DFT results

Q: What does DFT-r2SCAN give for a Ga atom (bonded to 4 O; 3.83 Å from the defect) at interstitial H (charge -1; as H on metal; nearest metals In at 1.7 Å, Zn at 2.8 Å, Ga at 3.6 Å and Ga at 3.8 Å) in amorphous InGaZnO4 of low density (4.75 g/cm³) (remark: not checked against measurements; a learned potential made the glass; usually not the lowest form at this charge; without the cell's charged background, about 0.2 eV higher per unit of positive charge; with the core hole its sign may differ)?
A: The initial-state Ga 1s binding-energy shift (relative to its element's mean in the defect-free film) is -0.05 eV and the initial-state Ga 1s binding-energy shift (relative to the same atom without the defect) is -0.04 eV.

Task: estimate the DFT-r2SCAN result for a Ga atom (bonded to 4 O; 3.97 Å from the defect) at an O vacancy (charge +2; the missing O was bonded to 1 In and 3 Ga; nearest metals In at 2.0 Å, Ga at 2.2 Å, Ga at 2.4 Å, Ga at 2.8 Å and Ga at 3.3 Å) in amorphous In-Ga oxide (In:Ga = 1:5) (remark: not checked against measurements; a learned potential made the glass; includes a lasting rearrangement of the glass; without the cell's charged background, about 0.2 eV higher per unit of positive charge; with the core hole its sign may differ).
Answer: initial-state Ga 1s binding-energy shift (relative to its element's mean in the defect-free film) 0.22 eV and initial-state Ga 1s binding-energy shift (relative to the same atom without the defect) 0.05 eV

Q: What does DFT-r2SCAN give for a Ga atom (bonded to 5 O; 3.34 Å from the defect) at an O vacancy (charge +2; the missing O was bonded to 4 Ga; nearest metals Ga at 2.1 Å, Ga at 2.2 Å, Ga at 2.3 Å, Ga at 2.4 Å and Ga at 3.3 Å) in amorphous Ga2O3 (remark: not checked against measurements; a learned potential made the glass; without the cell's charged background, about 0.2 eV higher per unit of positive charge; with the core hole its sign may differ)?
A: The initial-state Ga 1s binding-energy shift (relative to its element's mean in the defect-free film) is 0.44 eV and the initial-state Ga 1s binding-energy shift (relative to the same atom without the defect) is 0.21 eV.

Q: What does DFT-r2SCAN give for a Ga atom (with a share of the trapped electrons; neighbours O at 1.86, 1.89 and 1.94 Å; nearest metal In at 2.69 Å; 1.48 Å from the defect) at an O vacancy holding one H (charge -1; as H on metal; the missing O was bonded to 1 In, 1 Ga and 2 Zn; nearest metals Ga at 1.5 Å, In at 1.9 Å, Zn at 2.2 Å, In at 3.0 Å and In at 3.6 Å) in amorphous In-Ga-Zn oxide (In:Ga:Zn = 2:1:2) (remark: not checked against measurements; a learned potential made the glass; metals trap two of the electrons, and in HSE06 such forms are almost never as stable as charge +1; without the cell's charged background, about 0.2 eV higher per unit of positive charge; with the core hole its sign may differ)?
A: The initial-state Ga 1s binding-energy shift (relative to its element's mean in the defect-free film) is 0.13 eV and the initial-state Ga 1s binding-energy shift (relative to the same atom without the defect) is 0.01 eV.